Task: estimate the PBE+D3(BJ) result for ReSTe (space group P-6m2) (at 4 GPa).
Answer: calculated electronic band gap 0.0 eV

Q: What does r²SCAN+D4 give for AlBiO3 (space group R-3, No. 148) ((0001)-plane biaxial strain: +2.4%)?
A: The calculated electronic band gap is 3.3 eV.